Relaxed structures from a DFT study of Si on Ga's site at the Ga core of the 90° Shockley partial in GaP (F-43m)

They can include metastable forms and reference structures, such as a clean host or a free molecule. Learned potentials proposed many of the starting structures, and made any amorphous part.

The defect in the dipole's cell (Ga287P288Si, charge +2, net moment 1 μB), relaxed in r2SCAN:
576
Lattice="18.8726 -18.9398 0.0166 21.1277 18.9398 -0.0294 0 0 15.4207" pbc="T T T"
P 19.635 -16.176 0.012
Ga 21.83 -15.368 0.024
P 15.071 -13.014 0.012
P 21.744 -13.01 0.01
Ga 17.302 -12.221 0.013
P 10.558 -9.861 0.023
P 17.276 -9.856 0.007
Ga 19.505 -9.069 0.006
P 19.545 -6.706 0.003
P 26.159 -6.717 -0.001
Ga 28.376 -5.963 0.019
Ga 8.261 -5.883 0.016
Ga 21.774 -5.916 0
P 28.44 -3.596 0.014
P 8.174 -3.512 0.014
Ga 3.657 -2.756 0.019
Ga 1.057 0.402 0.011
P 34.079 2.713 0.004
P 7.329 2.784 0.004
P 20.336 2.759 -0.008
P 13.814 2.885 -0.009
Ga 16.008 3.613 -0.004
Ga 22.578 3.563 -0.01
Ga 36.304 3.563 -0.01
P 22.683 5.923 -0.005
P 29.429 5.863 0.033
P 16.074 5.951 0.003
Ga 18.282 6.724 -0.005
Ga 24.924 6.703 0.001
Ga 31.675 6.684 0.001
P 11.669 9.053 -0.012
P 18.298 9.075 0
P 24.956 9.071 -0.002
Ga 13.879 9.815 0.025
Ga 20.508 9.869 -0.007
Ga 27.191 9.86 0.01
P 20.468 12.229 -0.011
P 27.165 12.234 -0.004
Ga 16.051 12.945 -0.008
Ga 22.682 13.02 -0.012
P 22.571 15.382 -0.022
Ga 18.126 16.149 -0.021
P 3.319 -0.398 0.063
Ga 7.594 0.413 0.06
Ga 29.413 3.473 0.087
P 13.853 12.159 0.067
Ga 30.661 -2.895 0.223
Ga 13.394 0.587 0.223
P 31.263 -0.601 0.75
Ga 11.165 0.593 1.267
P 33.33 -0.602 1.641
P 11.772 -3.431 1.786
P 10.552 2.83 1.822
P 16.323 -16.171 1.936
Ga 18.537 -15.369 1.943
P 18.427 -13.012 1.937
P 25.039 -12.979 1.918
Ga 13.911 -12.256 1.941
Ga 20.641 -12.22 1.938
P 13.909 -9.869 1.933
P 20.612 -9.862 1.931
P 27.218 -9.856 1.914
Ga 16.154 -9.073 1.937
Ga 22.826 -9.071 1.929
Ga 29.439 -9.136 1.926
P 29.432 -6.804 1.934
P 16.197 -6.699 1.937
P 22.858 -6.714 1.926
P 9.449 -6.63 1.938
Ga 18.445 -5.917 1.932
Ga 25.073 -5.937 1.924
Ga 11.709 -5.823 1.872
P 18.573 -3.551 1.933
P 25.166 -3.575 1.918
Ga 33.753 -2.924 1.932
Ga 20.823 -2.751 1.921
Ga 27.38 -2.824 1.934
Ga 14.125 -2.702 1.895
P 27.704 -0.463 1.864
P 21.146 -0.397 1.899
Ga 16.839 0.4 1.939
Ga 23.41 0.406 1.853
Ga 37.763 0.411 1.894
P 4.063 2.765 1.927
P 17.044 2.761 1.92
P 23.696 2.759 1.908
Ga 32.835 3.432 1.932
Ga 25.977 3.523 1.917
Ga 6.224 3.619 1.908
Ga 19.26 3.559 1.921
Ga 12.714 3.678 1.891
P 32.791 5.837 1.92
P 19.361 5.918 1.923
P 26.053 5.897 1.923
P 12.765 6.001 1.922
Ga 8.363 6.75 1.874
Ga 14.982 6.722 1.929
Ga 21.582 6.717 1.923
P 14.987 9.062 1.947
P 21.614 9.08 1.923
P 28.334 9.065 1.938
Ga 17.192 9.847 1.929
Ga 23.84 9.871 1.924
P 17.152 12.2 1.93
P 23.812 12.238 1.919
Ga 19.35 13.003 1.919
Ga 26.039 13.039 1.926
P 19.239 15.363 1.906
Ga 21.431 16.169 1.906
P 21.126 18.532 1.909
Ga 9.438 -9.031 1.951
Ga 31.629 -6.056 2.038
P 4.824 -3.533 1.952
Ga 7.052 -2.694 1.985
P 14.642 -0.386 1.959
Ga 4.442 0.414 1.987
Ga 28.309 6.672 1.964
P 6.728 -0.336 2.099
P 30.488 2.654 2.066
P 31.589 -3.719 2.172
Ga 29.857 0.364 2.375
P 11.319 -0.354 3.496
Ga 26.599 0.383 3.744
Ga 34.303 0.386 3.715
Ga 26.115 -9.108 3.846
P 12.814 -6.637 3.83
P 28.33 -3.769 3.849
P 21.893 -3.559 3.848
Ga 24.119 -2.768 3.843
Ga 10.749 -2.649 3.762
P 24.39 -0.41 3.818
P 36.604 -0.414 3.761
P 34.05 2.736 3.837
P 13.745 2.768 3.802
P 20.346 2.761 3.846
P 7.278 2.883 3.845
Ga 15.955 3.552 3.837
Ga 22.59 3.559 3.84
Ga 36.298 3.551 3.826
Ga 9.468 3.67 3.758
P 22.694 5.924 3.846
P 9.465 6.002 3.791
Ga 18.261 6.698 3.849
Ga 24.936 6.713 3.848
Ga 11.67 6.754 3.841
P 24.976 9.088 3.848
P 20.46 12.217 3.847
P 27.22 12.289 3.847
Ga 22.673 13.01 3.844
P 22.558 15.372 3.836
Ga 18.128 16.169 3.826
P 19.649 -16.175 3.869
Ga 21.848 -15.372 3.874
P 15.067 -13.025 3.863
P 21.744 -13.019 3.865
Ga 17.3 -12.23 3.863
Ga 23.944 -12.224 3.859
P 10.557 -9.866 3.873
P 17.278 -9.865 3.86
P 23.909 -9.875 3.857
Ga 19.507 -9.076 3.859
Ga 12.792 -9.032 3.853
P 26.117 -6.771 3.852
P 19.548 -6.714 3.855
Ga 28.338 -6.089 3.86
Ga 15.082 -5.882 3.86
Ga 21.774 -5.921 3.853
Ga 8.335 -5.78 3.872
P 34.844 -3.621 3.876
P 15.182 -3.51 3.863
P 8.358 -3.361 3.876
Ga 3.638 -2.766 3.87
Ga 17.475 -2.745 3.857
P 3.323 -0.404 3.883
P 17.834 -0.397 3.896
Ga 1.084 0.406 3.852
Ga 13.526 0.397 3.851
Ga 20.091 0.404 3.857
P 27.072 2.714 3.869
P 16.047 5.909 3.854
P 29.424 5.858 3.918
Ga 31.676 6.675 3.856
P 11.666 9.084 3.853
P 18.287 9.054 3.853
Ga 13.888 9.807 3.882
Ga 20.498 9.856 3.85
Ga 27.216 9.897 3.858
P 13.871 12.141 3.924
Ga 16.052 12.962 3.863
Ga 29.399 3.468 3.984
Ga 30.445 -2.923 4.101
Ga 7.721 0.58 4.107
P 29.876 -0.615 4.644
Ga 9.963 0.603 5.12
P 27.801 -0.607 5.511
P 33.422 -0.467 5.688
Ga 37.732 0.402 5.703
P 10.517 2.838 5.667
Ga 12.711 3.6 5.714
Ga 8.37 6.744 5.732
P 21.128 18.54 5.74
P 16.301 -16.178 5.786
Ga 18.524 -15.379 5.792
P 18.418 -13.019 5.793
P 25.042 -12.978 5.799
Ga 13.945 -12.217 5.789
Ga 20.635 -12.228 5.792
P 20.605 -9.869 5.789
P 27.221 -9.857 5.774
P 13.925 -9.843 5.777
Ga 16.166 -9.064 5.784
Ga 22.82 -9.082 5.785
Ga 29.436 -9.115 5.799
Ga 9.437 -9.036 5.801
P 29.432 -6.78 5.808
P 16.207 -6.697 5.777
P 22.847 -6.727 5.784
P 9.448 -6.635 5.799
Ga 25.062 -5.964 5.781
Ga 18.452 -5.917 5.781
Ga 11.707 -5.833 5.776
P 4.81 -3.554 5.788
P 18.58 -3.555 5.776
P 25.134 -3.611 5.779
P 11.762 -3.437 5.768
Ga 27.343 -2.916 5.76
Ga 20.828 -2.756 5.777
Ga 33.734 -2.832 5.788
Ga 7.028 -2.709 5.789
Ga 14.083 -2.709 5.812
P 21.148 -0.402 5.784
Ga 4.32 0.411 5.841
Ga 16.709 0.408 5.811
Ga 23.382 0.416 5.764
P 4.067 2.771 5.79
P 17.018 2.758 5.773
P 23.678 2.767 5.776
Ga 32.918 3.54 5.803
Ga 6.238 3.621 5.785
Ga 19.253 3.55 5.771
Ga 25.944 3.55 5.772
P 12.753 5.944 5.756
P 19.355 5.912 5.776
P 26.042 5.916 5.784
P 32.84 5.908 5.78
Ga 14.966 6.701 5.78
Ga 21.581 6.708 5.773
Ga 28.295 6.697 5.82
P 14.981 9.045 5.806
P 21.612 9.071 5.776
P 28.328 9.081 5.793
Ga 17.189 9.831 5.78
Ga 23.839 9.86 5.775
P 17.158 12.182 5.78
P 23.807 12.227 5.77
Ga 19.349 13.007 5.772
Ga 26.033 13.023 5.769
P 19.238 15.371 5.759
Ga 21.433 16.176 5.762
Ga 31.638 -6.044 5.863
P 31.606 -3.703 5.948
P 6.524 -0.386 5.911
P 14.401 -0.35 5.89
P 30.684 2.701 5.925
Ga 31.284 0.406 6.229
P 9.91 -0.367 7.372
Ga 10.435 -2.694 7.622
P 24.543 -0.409 7.629
Ga 26.851 0.387 7.581
Ga 34.534 0.372 7.57
Ga 9.495 3.657 7.603
P 19.639 -16.175 7.724
Ga 21.836 -15.368 7.72
P 15.07 -13.014 7.721
P 21.747 -13.011 7.721
Ga 17.301 -12.221 7.721
Ga 23.944 -12.199 7.718
P 10.557 -9.862 7.73
P 17.275 -9.856 7.717
P 23.924 -9.849 7.716
Ga 12.801 -9.059 7.709
Ga 19.505 -9.07 7.715
Ga 26.136 -9.072 7.701
P 12.841 -6.679 7.686
P 19.545 -6.707 7.713
P 26.16 -6.719 7.71
Ga 28.376 -5.964 7.729
Ga 8.271 -5.877 7.73
Ga 15.101 -5.912 7.708
Ga 21.774 -5.917 7.711
P 21.897 -3.552 7.707
P 28.44 -3.597 7.724
P 34.835 -3.647 7.702
P 8.193 -3.5 7.731
P 15.225 -3.547 7.702
Ga 3.663 -2.755 7.725
Ga 17.498 -2.762 7.707
Ga 24.128 -2.756 7.701
P 17.816 -0.41 7.707
P 36.74 -0.423 7.658
Ga 1.056 0.404 7.732
Ga 20.059 0.405 7.694
P 27.109 2.733 7.674
P 34.078 2.713 7.713
P 7.344 2.791 7.699
P 20.331 2.759 7.702
P 13.771 2.903 7.691
Ga 16.003 3.601 7.7
Ga 22.576 3.563 7.701
Ga 36.303 3.564 7.698
P 16.062 5.943 7.711
P 22.682 5.923 7.706
P 29.429 5.863 7.743
P 9.466 5.985 7.656
Ga 11.678 6.724 7.682
Ga 18.276 6.717 7.705
Ga 24.924 6.705 7.712
Ga 31.675 6.683 7.71
P 11.671 9.056 7.698
P 18.294 9.07 7.711
P 24.958 9.073 7.709
Ga 13.881 9.816 7.734
Ga 20.506 9.866 7.704
Ga 27.194 9.865 7.721
P 20.467 12.228 7.701
P 27.172 12.241 7.705
Ga 16.051 12.945 7.703
Ga 22.682 13.02 7.698
P 22.575 15.383 7.691
Ga 18.125 16.149 7.689
P 3.32 -0.398 7.79
Ga 7.669 0.436 7.789
Ga 29.414 3.473 7.797
P 13.853 12.16 7.777
Ga 30.661 -2.896 7.933
Ga 13.5 0.603 7.859
P 31.263 -0.602 8.459
Ga 11.049 0.618 9.138
P 33.329 -0.602 9.351
P 11.77 -3.453 9.506
P 10.546 2.871 9.536
P 16.32 -16.17 9.645
Ga 18.534 -15.366 9.65
P 18.424 -13.01 9.647
P 25.047 -12.998 9.639
Ga 13.911 -12.256 9.65
Ga 20.638 -12.218 9.644
P 13.909 -9.869 9.643
P 20.611 -9.861 9.641
P 27.217 -9.86 9.625
Ga 16.153 -9.074 9.647
Ga 22.826 -9.071 9.641
Ga 29.439 -9.14 9.637
P 29.432 -6.807 9.645
P 16.196 -6.7 9.648
P 22.858 -6.714 9.638
P 9.45 -6.641 9.649
Ga 18.444 -5.918 9.642
Ga 25.074 -5.939 9.635
Ga 11.711 -5.845 9.588
P 18.571 -3.552 9.644
P 25.168 -3.577 9.629
Ga 33.751 -2.924 9.642
Ga 20.821 -2.752 9.631
Ga 27.382 -2.825 9.645
Ga 14.11 -2.735 9.608
P 27.706 -0.464 9.575
P 21.139 -0.398 9.611
Ga 16.799 0.407 9.642
Ga 23.407 0.406 9.563
Ga 37.749 0.412 9.602
P 4.06 2.774 9.638
P 17.027 2.762 9.632
P 23.695 2.758 9.617
Ga 32.835 3.432 9.642
Ga 25.977 3.522 9.627
Ga 6.228 3.597 9.598
Ga 19.255 3.558 9.631
Ga 12.725 3.687 9.626
P 32.791 5.836 9.63
P 19.357 5.917 9.634
P 26.053 5.896 9.633
P 12.761 6.004 9.633
Ga 8.364 6.747 9.58
Ga 14.983 6.72 9.643
Ga 21.581 6.718 9.633
P 21.616 9.082 9.633
P 28.333 9.063 9.649
Ga 17.19 9.845 9.64
Ga 23.843 9.876 9.634
P 17.151 12.197 9.64
P 23.819 12.247 9.629
Ga 19.348 13.001 9.629
Ga 26.049 13.05 9.634
P 19.236 15.36 9.617
Ga 21.427 16.168 9.614
P 21.105 18.529 9.614
Ga 9.438 -9.041 9.662
Ga 31.628 -6.058 9.748
P 4.841 -3.512 9.663
Ga 7.082 -2.695 9.713
P 14.558 -0.396 9.689
Ga 4.432 0.432 9.708
Ga 28.308 6.67 9.675
P 14.985 9.059 9.658
P 30.488 2.653 9.776
P 31.588 -3.72 9.882
P 6.78 -0.297 9.873
Ga 29.859 0.364 10.086
P 11.3 -0.372 11.28
Ga 34.298 0.386 11.425
P 12.816 -6.642 11.547
Ga 10.751 -2.688 11.486
P 24.391 -0.411 11.525
P 36.596 -0.416 11.471
Ga 1.057 0.409 11.549
Ga 26.6 0.383 11.453
P 34.048 2.735 11.547
P 13.742 2.774 11.531
Ga 22.588 3.558 11.548
Ga 36.296 3.551 11.536
Ga 9.481 3.669 11.498
P 9.454 5.996 11.506
P 22.556 15.371 11.544
Ga 18.124 16.168 11.535
P 19.643 -16.172 11.576
Ga 21.837 -15.359 11.582
P 15.066 -13.025 11.573
P 21.738 -13.011 11.574
Ga 17.298 -12.229 11.573
Ga 23.941 -12.226 11.569
P 10.558 -9.871 11.584
P 17.277 -9.865 11.57
P 23.909 -9.878 11.566
Ga 19.506 -9.076 11.568
Ga 26.115 -9.11 11.557
Ga 12.793 -9.038 11.566
P 26.117 -6.773 11.563
P 19.548 -6.714 11.565
Ga 28.337 -6.09 11.571
Ga 15.082 -5.884 11.572
Ga 21.773 -5.92 11.563
Ga 8.338 -5.805 11.587
P 28.33 -3.77 11.559
P 21.893 -3.558 11.557
P 34.841 -3.623 11.586
P 15.178 -3.508 11.578
P 8.369 -3.38 11.592
Ga 3.635 -2.765 11.577
Ga 24.119 -2.769 11.553
Ga 17.471 -2.746 11.567
P 3.291 -0.405 11.574
P 17.796 -0.394 11.602
Ga 13.513 0.413 11.625
Ga 20.068 0.405 11.559
P 27.072 2.713 11.579
P 7.28 2.841 11.575
P 20.341 2.76 11.554
Ga 15.96 3.554 11.563
P 16.045 5.909 11.568
P 22.693 5.924 11.555
P 29.424 5.856 11.628
Ga 11.668 6.743 11.562
Ga 18.261 6.697 11.563
Ga 24.935 6.712 11.558
Ga 31.676 6.671 11.566
P 11.661 9.075 11.565
P 18.287 9.053 11.564
P 24.975 9.089 11.558
Ga 13.884 9.801 11.594
Ga 20.498 9.856 11.561
Ga 27.216 9.894 11.569
P 13.868 12.136 11.634
P 20.46 12.217 11.556
P 27.219 12.288 11.559
Ga 16.049 12.958 11.574
Ga 22.673 13.011 11.554
Ga 29.399 3.466 11.694
Ga 30.445 -2.924 11.812
Si 7.67 0.614 11.828
P 29.877 -0.616 12.355
Ga 9.934 0.588 12.895
P 27.801 -0.607 13.22
P 33.423 -0.467 13.401
Ga 37.726 0.401 13.411
P 10.505 2.825 13.399
P 21.12 18.54 13.445
P 16.298 -16.178 13.496
Ga 18.52 -15.377 13.503
P 18.416 -13.018 13.503
P 25.041 -12.989 13.502
Ga 13.945 -12.219 13.502
Ga 20.631 -12.226 13.505
P 20.604 -9.867 13.499
P 27.219 -9.859 13.485
P 13.926 -9.845 13.49
Ga 16.167 -9.063 13.495
Ga 22.818 -9.079 13.492
Ga 29.435 -9.118 13.512
Ga 9.439 -9.043 13.513
P 29.431 -6.783 13.519
P 16.208 -6.697 13.488
P 22.846 -6.725 13.492
P 9.451 -6.643 13.514
Ga 25.061 -5.963 13.491
Ga 18.452 -5.916 13.49
Ga 11.709 -5.835 13.492
P 18.58 -3.554 13.484
P 25.134 -3.61 13.489
P 4.811 -3.54 13.497
P 11.764 -3.437 13.491
Ga 27.343 -2.915 13.47
Ga 20.827 -2.755 13.484
Ga 33.733 -2.833 13.499
Ga 7.037 -2.711 13.482
Ga 14.088 -2.688 13.53
P 21.142 -0.401 13.482
P 6.494 -0.341 13.512
Ga 4.269 0.426 13.517
Ga 16.685 0.406 13.538
Ga 23.378 0.416 13.467
P 4.048 2.782 13.497
P 17.024 2.757 13.49
P 23.677 2.767 13.484
Ga 19.255 3.549 13.482
Ga 25.943 3.549 13.481
Ga 32.919 3.54 13.515
Ga 6.222 3.609 13.536
Ga 12.725 3.58 13.467
P 12.745 5.93 13.475
P 19.358 5.912 13.488
P 26.042 5.915 13.493
P 32.841 5.907 13.492
Ga 8.367 6.741 13.455
Ga 14.962 6.695 13.499
Ga 21.582 6.709 13.484
Ga 28.295 6.695 13.53
P 14.978 9.04 13.517
P 21.614 9.073 13.486
P 28.328 9.078 13.504
Ga 17.187 9.828 13.492
Ga 23.841 9.863 13.486
P 17.156 12.18 13.49
P 23.81 12.232 13.48
Ga 19.348 13.005 13.482
Ga 26.037 13.029 13.482
P 19.235 15.369 13.467
Ga 21.429 16.175 13.47
Ga 31.637 -6.046 13.574
P 14.388 -0.333 13.65
P 30.684 2.7 13.636
P 31.606 -3.705 13.658
Ga 31.284 0.406 13.941
P 9.771 -0.386 15.071
Ga 10.404 -2.687 15.326
P 24.54 -0.408 15.335
Ga 26.848 0.387 15.289
Ga 34.537 0.372 15.283
Ga 9.485 3.644 15.349
Ga 23.941 -12.194 15.424
P 23.922 -9.845 15.419
Ga 12.801 -9.057 15.421
Ga 26.135 -9.07 15.412
P 12.843 -6.677 15.4
Ga 15.102 -5.907 15.419
P 21.896 -3.55 15.416
P 34.835 -3.647 15.412
P 15.23 -3.544 15.412
Ga 17.501 -2.758 15.416
Ga 24.127 -2.755 15.41
P 17.836 -0.409 15.411
P 36.744 -0.422 15.373
Ga 20.068 0.405 15.398
P 27.108 2.734 15.384
P 9.461 5.977 15.372
Ga 11.674 6.72 15.401
